Calculated properties

When S7Sc2Y3 (C2/m, monoclinic) is calculated with r2SCAN, the elastic modulus c44 is 38.4 GPa, the elastic modulus c55 is 38.9 GPa, the elastic modulus c66 is 63.2 GPa, the elastic modulus c15 is -3.8 GPa, the elastic modulus c25 is -1.3 GPa and the elastic modulus c35 is 2.0 GPa.
When CaMgAu (P-62m) is calculated with r2SCAN, the D(EF) with spin-orbit interaction is 0.51 per eV per atom.
We ran r2SCAN on Ga6InZn6 (Immm, orthorhombic) and found that its DOS at EF is 0.32 per eV per atom.
We ran r2SCAN on NbRhZn (P-62m) and found that its unscreened plasma frequency is 3.77 eV, its rms band velocity at the Fermi level is 3.14 ×10⁵ m/s, its electrical resistivity times electron MFP is 11.9 ×10⁻¹⁶ Ω m², its plasma frequency along the direction where it is lowest is 3.09 eV, its ħω_p (max) is 4.85 eV and its product of bulk resistivity and mean free path (ρ0λ) along the optimal axis is 7.30 ×10⁻¹⁶ Ω m².
When K2NpGeS4 (P2/m) is calculated with HSE06, the calculated E_gap is 1.68 eV.
We ran r²SCAN+U shifted to the HSE06 gap on HTT La2NiO4 and found that its energy at which direct absorption first reaches 1 per micrometre is 4.26 eV, its calculated blueshift of the absorption onset from the bandgap is 1.64 eV, its energy at which direct absorption first reaches 10 per micrometre is 4.97 eV, its direct absorption coefficient at 589 nm is 0.00 per μm and its ideal PCE at 0.5 μm absorber thickness (direct transitions only) is 0.0 %.
When KMo2O8Rb3 (P-3m1, trigonal) is calculated with r2SCAN, the electron DOS effective mass is 7.6 m_0, the effective density of states in the conduction band at room temperature is 5.2e+20 cm⁻³, the energy of the next conduction band above the lowest one is 0.00 eV, the hole effective mass is 10 m_0, the density of states effective mass of holes is 21 m_0 and the effective density of states for holes at room temperature is 2.5e+21 cm⁻³.
We ran r2SCAN on NbO5P (P4/n, tetragonal) and found that its shear modulus μ is 59.3 GPa, its modulus of elasticity is 134 GPa, its Poisson's ratio (μ) is 0.13, its density is 4.00 g/cm^3, its bulk modulus of elasticity is 59.6 GPa and its Ranganathan–Ostoja-Starzewski anisotropy index is 0.95.
We ran r2SCAN on Y4AgS2 (Cmcm) and found that its electric field gradient Vzz at Ag is -9.04 ×10²¹ V/m², its EFG asymmetry (Ag) is 0.34, its electric field gradient Vzz at S is -0.34 ×10²¹ V/m², its EFG asymmetry (S) is 0.99, its S quadrupolar coupling magnitude is 0.568 MHz and its highest S NQR frequency is 0.327 MHz.
We ran r2SCAN on MgPtAgZn (F-43m) and found that its bulk elastic modulus is 123 GPa.
We ran r²SCAN+rVV10 on CaLa5Sb6 (C2/m, monoclinic) and found that its mean atoms-in-molecules (AIM) basin volume for Ca is 15.6 Å^3, its mean atoms-in-molecules (AIM) basin volume for La is 24.4 Å^3 and its mean atoms-in-molecules (AIM) basin volume for Sb is 46.1 Å^3.
When Pt6RhZn (P4/mmm, tetragonal) is calculated with r2SCAN, the CIELAB lightness is 88, the a* coordinate in CIELAB color space is 0.00, the CIE 1976 b* coordinate is 5 and the CIELAB chroma is 5.
When Ba2GaMg4Si3 (P-4m2, tetragonal) is calculated with r2SCAN, the imaginary part of the interband dielectric function at 3 eV is 19 and the imaginary part of the interband dielectric function at 5 eV is 5.5.
When CsMn(CN)3 (Fm-3m) is calculated with HSE06, the calculated smallest direct gap is 1.80 eV.
We ran r2SCAN on Ag2F7Hf (C2/c, monoclinic) and found that its elastic modulus c46 is 4.0 GPa.
When La3YCu2O8 (P4mm) is calculated with r²SCAN+U, the net magnetization is 0.00 μ_B/atom.